Calculated properties

Calculations on Ta3NbMo2 (I4/mmm) (I4/mmm order with 56% unlike pairs) with TM yield a cell volume per atom of 17 Å^3/atom.
With r2SCAN, we obtain for Ti3W2Rh (P4/mmm) a D(E) averaged from about 0.4 eV below to about 0.4 eV above E_F of 0.939 states/eV per atom.
Calculations on TiMoCN (R3m) with LAK (remark: doubtful: it includes the strain energy of another functional's geometry) yield an enthalpy of formation of -0.8 eV atom⁻¹.
With r2SCAN, we obtain for rock-salt GaTe (Fm-3m) (-0.75% uniaxial strain along [001]) a D(E) averaged from about 0.2 eV below to about 0.2 eV above E_F of 0.393 states/eV per atom, an avg. Fermi velocity v_F of 11.42 10⁵ m/s, a strain energy per atom of 0.153 meV per atom and a uniaxial stress (+ tensile, − compressive) of -0.457 GPa.
With r2SCAN, we obtain for Cd2CrAl3O8 (R-3m) a m_e* of 0.34 m₀.
Calculations on V6WFe (Amm2) (+1% (001) biaxial strain) with SevenNet-l3i5 (machine-learned potential) yield a strain energy per atom of 1.781 meV per atom and an average in-plane stress (σ_xx + σ_yy)/2 (tensile > 0) of 2.123 GPa.
With r²SCAN0, we obtain for Zn2CdHg2Se2Te3 (P1) (P1 order with 54% unlike pairs) (remark: doubtful: it includes the strain energy of another functional's geometry) an E_rel (reference: Cm ordering, 54% unlike pairs) of 0.063 meV per atom.
With PET-OMAD-S (machine-learned potential), we obtain for CsCdBiBr6 (P312) a lowest ω_opt(Γ) (< 0 if imaginary) of 20.94 cm⁻¹.